First-principles data

r2SCAN+rVV10 gives the reaction AsH2C(CH3)3(g) → AsHC(CH3)3* + H* (dissociative adsorption) at two neighbouring atoms of a step's edge (bare Si and bare Si) on otherwise H-terminated Si(001)-(2×1) with nonrebonded SB steps (4.73 nm² cell) (remark: not checked against measurements) an adsorption energy before reaction, E(adsorbed) − E(separated) of -1.09 eV and a reaction energy relative to the separated reactants of -2.50 eV.